Calculated properties

| crystal | space group | theory | result |
|---|---|---|---|
| ScGe2 | Cmcm, #63 | LDA | lowest optical phonon at the zone centre (negative if imaginary) 89.73 cm⁻¹ |
| Pb4S2SeTe | Cm, #8 | HSE12s+SOC | calculated band gap 0.16 eV |
| LiIn4I5 | R-3m, #166 | r2SCAN | hole mass (harmonic mean over directions) 0.314 m_e |
| Sr2OS | R-3m, #166 | r2SCAN | formation energy -2.63 eV/atom |